{"formula": "neutral complex [Ge(C9H6NO)(OH)3] in water", "case": "trigonal bipyramidal, singlet, ligand bound by 1 phenolic O and 1 ring N; ligand, in any protonation state: 8-hydroxyquinolinate", "xc": "ωB97M-V/SMD//B3LYP-D4 with no outer waters", "Wiberg bond order from Ge to the ligand's phenolic O": 0.60, "Wiberg bond order from Ge to the ligand's ring N": 0.42, "lowest Wiberg bond order from Ge to hydroxide": 0.67, "highest Wiberg bond order from Ge to hydroxide": 0.73}
{"formula": "aqueous [Ge(C6H5O)(OH)4]⁻ ion", "case": "trigonal bipyramidal, singlet, ligand bound by 1 phenolic O; ligand, in any protonation state: phenolate", "xc": "ωB97M-V/SMD//B3LYP-D4 with no outer waters", "Wiberg bond order from Ge to the ligand's phenolic O": 0.49, "lowest Wiberg bond order from Ge to hydroxide": 0.61, "highest Wiberg bond order from Ge to hydroxide": 0.69}